Calculated properties

## Nb2Mn (space group I4/mcm)
HISS results
calculated electronic band gap: 0.00 eV